DFT results

Q: What does DFT-r2SCAN give for hydrogen interstitial defect in amorphous In-Ga-Zn oxide of metal composition In:Ga:Zn = 2:1:1 (defect charge -1, Ga–H bond of 1.61 Å, H to nearest O 2.53 Å) (remark: a learned potential made the glass; this method's wavenumbers just missed their lab check)?
A: The wavenumber of the stiffest harmonic H mode is 1748 cm-1 and the H Bader charge is -0.46 e.